Crystal & Case & Theory & Remark & Result \\
\hline
gaseous NbOBr2 & name: dibromooxoniobium & binary-encounter-Bethe (BEB) theory on G0W0 levels//ωB97X-D3(BJ) & not checked against measurements & electron-impact ionization rate coefficient (Maxwellian electrons, kT = 2 eV) 4e-16 m³/s; electron-impact ionization rate coefficient (Maxwellian electrons, kT = 3 eV) 3.4e-15 m³/s; electron-impact ionization rate coefficient (Maxwellian electrons, kT = 5 eV) 2.2e-14 m³/s; electron-impact ionization rate coefficient (Maxwellian electrons, kT = 10 eV) 1.1e-13 m³/s \\
gaseous Hf(tBu)(OMe)3 & name: (tert-butyl)trimethoxohafnium & binary-encounter-Bethe (BEB) theory on G0W0 levels//ωB97X-D3(BJ) & not checked against measurements & electron-impact ionization rate coefficient (Maxwellian electrons, kT = 2 eV) 9.5e-16 m³/s; electron-impact ionization rate coefficient (Maxwellian electrons, kT = 3 eV) 7e-15 m³/s; electron-impact ionization rate coefficient (Maxwellian electrons, kT = 5 eV) 4.4e-14 m³/s; electron-impact ionization rate coefficient (Maxwellian electrons, kT = 10 eV) 2.2e-13 m³/s \\
gaseous V(NMe2)3 & name: tris(dimethylamido)vanadium & binary-encounter-Bethe (BEB) theory on G0W0 levels//ωB97X-D3(BJ) & not checked against measurements & electron-impact ionization rate coefficient (Maxwellian electrons, kT = 2 eV) 1.6e-15 m³/s; electron-impact ionization rate coefficient (Maxwellian electrons, kT = 3 eV) 9.4e-15 m³/s; electron-impact ionization rate coefficient (Maxwellian electrons, kT = 5 eV) 5e-14 m³/s; electron-impact ionization rate coefficient (Maxwellian electrons, kT = 10 eV) 2.3e-13 m³/s \\
gaseous [AlH3]2 & name: aluminium trihydride dimer & binary-encounter-Bethe (BEB) theory on G0W0 levels//ωB97X-D3(BJ) & not checked against measurements & electron-impact ionization rate coefficient (Maxwellian electrons, kT = 2 eV) 2e-16 m³/s; electron-impact ionization rate coefficient (Maxwellian electrons, kT = 3 eV) 1.9e-15 m³/s; electron-impact ionization rate coefficient (Maxwellian electrons, kT = 5 eV) 1.4e-14 m³/s; electron-impact ionization rate coefficient (Maxwellian electrons, kT = 10 eV) 7.1e-14 m³/s \\
gaseous MoBr2(CO)4 & name: dibromotetracarbonylmolybdenum & binary-encounter-Bethe (BEB) theory on Hartree-Fock orbitals with an ωB97M-V threshold & not checked against measurements & electron-impact ionization rate coefficient (Maxwellian electrons, kT = 2 eV) 7.8e-16 m³/s; electron-impact ionization rate coefficient (Maxwellian electrons, kT = 3 eV) 5.4e-15 m³/s \\
gaseous GaMeF2 & name: difluoro(methyl)gallium & binary-encounter-Bethe (BEB) theory on G0W0 levels//ωB97X-D3(BJ) & not checked against measurements & electron-impact ionization rate coefficient (Maxwellian electrons, kT = 2 eV) 4.5e-17 m³/s; electron-impact ionization rate coefficient (Maxwellian electrons, kT = 3 eV) 6.1e-16 m³/s; electron-impact ionization rate coefficient (Maxwellian electrons, kT = 5 eV) 5.9e-15 m³/s; electron-impact ionization rate coefficient (Maxwellian electrons, kT = 10 eV) 4e-14 m³/s \\
gaseous SnMe3(iPr) & name: isopropyltrimethyltin & binary-encounter-Bethe (BEB) theory on G0W0 levels//ωB97X-D3(BJ) & not checked against measurements & electron-impact ionization rate coefficient (Maxwellian electrons, kT = 2 eV) 6.3e-16 m³/s; electron-impact ionization rate coefficient (Maxwellian electrons, kT = 3 eV) 5.1e-15 m³/s; electron-impact ionization rate coefficient (Maxwellian electrons, kT = 5 eV) 3.3e-14 m³/s; electron-impact ionization rate coefficient (Maxwellian electrons, kT = 10 eV) 1.7e-13 m³/s \\
gaseous MoPhF5 & name: pentafluoro(phenyl)molybdenum & binary-encounter-Bethe (BEB) theory on G0W0 levels//ωB97X-D3(BJ) & not checked against measurements & electron-impact ionization rate coefficient (Maxwellian electrons, kT = 2 eV) 3.4e-16 m³/s; electron-impact ionization rate coefficient (Maxwellian electrons, kT = 3 eV) 3e-15 m³/s; electron-impact ionization rate coefficient (Maxwellian electrons, kT = 5 eV) 2.2e-14 m³/s; electron-impact ionization rate coefficient (Maxwellian electrons, kT = 10 eV) 1.3e-13 m³/s \\
gaseous AsCl2(OiPr) & name: dichloro(isopropoxy)arsine & binary-encounter-Bethe (BEB) theory on Hartree-Fock orbitals with an ωB97M-V threshold & not checked against measurements & electron-impact ionization rate coefficient (Maxwellian electrons, kT = 2 eV) 2.4e-16 m³/s; electron-impact ionization rate coefficient (Maxwellian electrons, kT = 3 eV) 2.5e-15 m³/s; electron-impact ionization rate coefficient (Maxwellian electrons, kT = 5 eV) 1.9e-14 m³/s; electron-impact ionization rate coefficient (Maxwellian electrons, kT = 10 eV) 1.1e-13 m³/s \\
gaseous ReI4 & name: rhenium tetraiodide & binary-encounter-Bethe (BEB) theory on G0W0 levels//ωB97X-D3(BJ) & not checked against measurements & electron-impact ionization rate coefficient (Maxwellian electrons, kT = 2 eV) 1.9e-15 m³/s; electron-impact ionization rate coefficient (Maxwellian electrons, kT = 3 eV) 1.2e-14 m³/s; electron-impact ionization rate coefficient (Maxwellian electrons, kT = 5 eV) 6.4e-14 m³/s; electron-impact ionization rate coefficient (Maxwellian electrons, kT = 10 eV) 2.7e-13 m³/s \\
gaseous ZrO & name: zirconium monoxide & binary-encounter-Bethe (BEB) theory on G0W0 levels//ωB97X-D3(BJ) & not checked against measurements; a ground state's spin is unsure; spin-contaminated & electron-impact ionization rate coefficient (Maxwellian electrons, kT = 2 eV) 1.4e-15 m³/s; electron-impact ionization rate coefficient (Maxwellian electrons, kT = 3 eV) 6.3e-15 m³/s; electron-impact ionization rate coefficient (Maxwellian electrons, kT = 5 eV) 2.4e-14 m³/s; electron-impact ionization rate coefficient (Maxwellian electrons, kT = 10 eV) 8.1e-14 m³/s \\
gaseous BiO & name: bismuth monoxide & binary-encounter-Bethe (BEB) theory on G0W0 levels//ωB97X-D3(BJ) & not checked against measurements & electron-impact ionization rate coefficient (Maxwellian electrons, kT = 2 eV) 5.1e-16 m³/s; electron-impact ionization rate coefficient (Maxwellian electrons, kT = 3 eV) 3e-15 m³/s; electron-impact ionization rate coefficient (Maxwellian electrons, kT = 5 eV) 1.5e-14 m³/s; electron-impact ionization rate coefficient (Maxwellian electrons, kT = 10 eV) 5.9e-14 m³/s \\
gaseous Al(acac)3 & name: tris(acetylacetonato)aluminium & binary-encounter-Bethe (BEB) theory on G0W0 levels//ωB97X-D3(BJ) & not checked against measurements & electron-impact ionization rate coefficient (Maxwellian electrons, kT = 2 eV) 1.5e-15 m³/s; electron-impact ionization rate coefficient (Maxwellian electrons, kT = 3 eV) 1.1e-14 m³/s; electron-impact ionization rate coefficient (Maxwellian electrons, kT = 5 eV) 6.7e-14 m³/s; electron-impact ionization rate coefficient (Maxwellian electrons, kT = 10 eV) 3.5e-13 m³/s \\
gaseous OsCp & name: (cyclopentadienyl)osmium & binary-encounter-Bethe (BEB) theory on G0W0 levels//ωB97X-D3(BJ) & not checked against measurements; a structure keeps a stray imaginary mode & electron-impact ionization rate coefficient (Maxwellian electrons, kT = 2 eV) 2.7e-15 m³/s; electron-impact ionization rate coefficient (Maxwellian electrons, kT = 3 eV) 1.2e-14 m³/s; electron-impact ionization rate coefficient (Maxwellian electrons, kT = 5 eV) 5e-14 m³/s; electron-impact ionization rate coefficient (Maxwellian electrons, kT = 10 eV) 1.8e-13 m³/s \\
gaseous SnCl2(OH) & name: dichloro(hydroxo)tin & binary-encounter-Bethe (BEB) theory on G0W0 levels//ωB97X-D3(BJ) & not checked against measurements & electron-impact ionization rate coefficient (Maxwellian electrons, kT = 2 eV) 2.6e-16 m³/s; electron-impact ionization rate coefficient (Maxwellian electrons, kT = 3 eV) 2.4e-15 m³/s; electron-impact ionization rate coefficient (Maxwellian electrons, kT = 5 eV) 1.7e-14 m³/s; electron-impact ionization rate coefficient (Maxwellian electrons, kT = 10 eV) 8.8e-14 m³/s \\
gaseous SiCl2BrI & name: bromodichloroiodosilane & binary-encounter-Bethe (BEB) theory on G0W0 levels//ωB97X-D3(BJ) & not checked against measurements & electron-impact ionization rate coefficient (Maxwellian electrons, kT = 2 eV) 5e-16 m³/s; electron-impact ionization rate coefficient (Maxwellian electrons, kT = 3 eV) 4.4e-15 m³/s; electron-impact ionization rate coefficient (Maxwellian electrons, kT = 5 eV) 2.9e-14 m³/s; electron-impact ionization rate coefficient (Maxwellian electrons, kT = 10 eV) 1.4e-13 m³/s \\
gaseous MoEtCl4 & name: tetrachloro(ethyl)molybdenum & binary-encounter-Bethe (BEB) theory on G0W0 levels//ωB97X-D3(BJ) & not checked against measurements & electron-impact ionization rate coefficient (Maxwellian electrons, kT = 2 eV) 5.6e-16 m³/s; electron-impact ionization rate coefficient (Maxwellian electrons, kT = 3 eV) 5e-15 m³/s; electron-impact ionization rate coefficient (Maxwellian electrons, kT = 5 eV) 3.4e-14 m³/s; electron-impact ionization rate coefficient (Maxwellian electrons, kT = 10 eV) 1.8e-13 m³/s \\
gaseous SeCl(NMe2) & name: chloro(dimethylamido)selenium & binary-encounter-Bethe (BEB) theory on G0W0 levels//ωB97X-D3(BJ) & not checked against measurements & electron-impact ionization rate coefficient (Maxwellian electrons, kT = 2 eV) 5.8e-16 m³/s; electron-impact ionization rate coefficient (Maxwellian electrons, kT = 3 eV) 4.2e-15 m³/s; electron-impact ionization rate coefficient (Maxwellian electrons, kT = 5 eV) 2.5e-14 m³/s; electron-impact ionization rate coefficient (Maxwellian electrons, kT = 10 eV) 1.2e-13 m³/s \\
gaseous SnMe3(OAc) & name: (acetato)trimethyltin & binary-encounter-Bethe (BEB) theory on G0W0 levels//ωB97X-D3(BJ) & not checked against measurements & electron-impact ionization rate coefficient (Maxwellian electrons, kT = 2 eV) 3.9e-16 m³/s; electron-impact ionization rate coefficient (Maxwellian electrons, kT = 3 eV) 3.6e-15 m³/s; electron-impact ionization rate coefficient (Maxwellian electrons, kT = 5 eV) 2.6e-14 m³/s; electron-impact ionization rate coefficient (Maxwellian electrons, kT = 10 eV) 1.4e-13 m³/s \\
gaseous Ni(CO)2(NMe3) & name: dicarbonyl(trimethylamine)nickel & binary-encounter-Bethe (BEB) theory on Hartree-Fock orbitals with an ωB97M-V threshold & not checked against measurements; its ionization threshold is unsure & electron-impact ionization rate coefficient (Maxwellian electrons, kT = 2 eV) 6e-16 m³/s; electron-impact ionization rate coefficient (Maxwellian electrons, kT = 3 eV) 3.4e-15 m³/s; electron-impact ionization rate coefficient (Maxwellian electrons, kT = 5 eV) 2e-14 m³/s \\
gaseous GeF4(PMe3) & name: tetrafluoro(trimethylphosphine)germanium & binary-encounter-Bethe (BEB) theory on G0W0 levels//ωB97X-D3(BJ) & not checked against measurements & electron-impact ionization rate coefficient (Maxwellian electrons, kT = 2 eV) 1.4e-16 m³/s; electron-impact ionization rate coefficient (Maxwellian electrons, kT = 3 eV) 1.7e-15 m³/s; electron-impact ionization rate coefficient (Maxwellian electrons, kT = 5 eV) 1.6e-14 m³/s; electron-impact ionization rate coefficient (Maxwellian electrons, kT = 10 eV) 1e-13 m³/s \\
gaseous Si(NMe2)(OMe)3 & name: (dimethylamino)trimethoxysilane & binary-encounter-Bethe (BEB) theory on G0W0 levels//ωB97X-D3(BJ) & not checked against measurements & electron-impact ionization rate coefficient (Maxwellian electrons, kT = 2 eV) 5e-16 m³/s; electron-impact ionization rate coefficient (Maxwellian electrons, kT = 3 eV) 4.2e-15 m³/s; electron-impact ionization rate coefficient (Maxwellian electrons, kT = 5 eV) 2.9e-14 m³/s; electron-impact ionization rate coefficient (Maxwellian electrons, kT = 10 eV) 1.6e-13 m³/s \\
gaseous YO(OH) & name: hydroxooxoyttrium & binary-encounter-Bethe (BEB) theory on G0W0 levels//ωB97X-D3(BJ) & not checked against measurements & electron-impact ionization rate coefficient (Maxwellian electrons, kT = 2 eV) 6.1e-16 m³/s; electron-impact ionization rate coefficient (Maxwellian electrons, kT = 3 eV) 3.8e-15 m³/s; electron-impact ionization rate coefficient (Maxwellian electrons, kT = 5 eV) 1.9e-14 m³/s; electron-impact ionization rate coefficient (Maxwellian electrons, kT = 10 eV) 8e-14 m³/s \\
gaseous pyrazine & - & binary-encounter-Bethe (BEB) theory on Hartree-Fock orbitals with an ωB97M-V threshold & not checked against measurements & electron-impact ionization rate coefficient (Maxwellian electrons, kT = 2 eV) 2.8e-16 m³/s; electron-impact ionization rate coefficient (Maxwellian electrons, kT = 3 eV) 2.2e-15 m³/s; electron-impact ionization rate coefficient (Maxwellian electrons, kT = 5 eV) 1.4e-14 m³/s \\